Simulation summary

- single W adatom on the Cu(100) surface alloy with 25 at.% Ni in the outermost layer: r2SCAN+rVV10 (remark: functionals disagree on its spin; the added element's arrangement is assumed) closest Cu separation at the diffusion saddle point (lowest-barrier hop) 2.38 Å, height above the topmost atom of the clean surface at the saddle point of the lowest-barrier hop 1.83 Å, q$_{Bader}$ at the saddle point of the easiest hop 0.26 e, unsigned Hirshfeld spin moment of the adatom in the transition state for the easiest hop 3.75 Bohr magnetons